DFT results

When a F substitutional on O (FO) in ordered Mg0.5Zn0.5O [#166] (site fraction 1/14) is calculated with WC, the computed widest DOS gap near the Fermi level EF is 2.283 eV and the computed highest occupied to lowest unoccupied eigenvalue gap is 0.000 eV. In the lab, Mg0.5Zn0.5O (alloy) shows a band gap of 4.5 eV (film).
We ran PBE+D3 on a N substitutional on O (NO) in strontium copper oxide (SrCu2O2) [#141] (25% N doping) (remark: doubtful: the moment doesn't fit the electron count, so bands are partly filled on this k-mesh) and found that its computed widest DOS gap near the Fermi level EF is 1.216 eV and its computed highest occupied to lowest unoccupied eigenvalue gap is 0.000 eV. Experimentally, undoped SrCu2O2 (tetragonal, I41/amd) has a band gap of 3.3 eV (direct).